Computed values

Within LAK on r2SCAN geometries, a Zn atom (bonded to 4 O; to 3 O without the defect; 3.43 Å from the defect) at interstitial H (charge +1; as a hydroxyl; nearest metals Ga at 2.3 Å, Zn at 2.5 Å, In at 2.6 Å, Ga at 2.8 Å and Zn at 3.4 Å) in amorphous InGaZnO$_{4}$ with a low mass density of 5.24 g cm⁻³ (remark: such values missed their lab check; a learned potential made the glass; includes a lasting rearrangement of the glass; the sign means little, as η is near 1) is found to have a ⁶⁷Zn quadrupole coupling constant (C_Q) of -26.5 MHz.